Simulation summary

Calculations on Na2HgSe2 (space group No. 72) with r2SCAN+rVV10 yield a shear modulus of 9 GPa and an E-modulus of 25 GPa.
Calculations on Ra2PbFeO6 (space group No. 99) with DFT-r2SCAN yield a formation energy of -2.0 eV per atom.
With DFT-r2SCAN, we obtain for Ag3ReO5 (space group R-3) a ρ_calc of 6.45 g/cm³, a ΔE vs. competing phases of 129 meV/atom, a cohesive energy of 4.24 eV per atom and a N(E_F) of 0.09 per eV per atom.
With r2SCAN+rVV10, we obtain for La(CN2)Cl (space group No. 11) a calculated lowest direct bandgap of 3.96 eV.
With HSE06, on the structure from r2SCAN, of the electrons alone, at long wavelengths, we obtain for ZnBe2N2 (space group No. 119) a HSE06 refractive index of 2.196 and a HSE06 birefringence of 0.155.
Calculations on FeBPO4(OH)2 (space group No. 154) with r2SCAN+U yield a ρ_calc of 3.11 g/cm³ and a ΔE vs. competing phases of -5 meV/atom.
Calculations on barium hexafluorozirconate (space group No. 194) with DFT-PBE yield a formation energy of -3.8 eV per atom.
With DFT-r2SCAN, we obtain for Na3Cu2OsO6 (space group No. 12) a calculated lowest direct bandgap of 1.20 eV.
With a fit to the RPA's screening (on r2SCAN's bands), we obtain for defect chalcopyrite CdGa2Se4 (space group I-4) an inverse screening length of 1.19 Å⁻¹.
Calculations on tetragonal strontium titanate with DD-r2SCANH with spin-orbit coupling yield an energy by which the lowest direct gap exceeds the band gap with the DD-r2SCANH functional of 0.00 eV.
Calculations on K2AuOI (space group No. 51) with DFT-HSE06 yield a calculated lowest direct bandgap of 3.50 eV.
Calculations on Pd5CdSe (space group No. 123) with DFT-r2SCAN yield a formation energy of -0.3 eV per atom.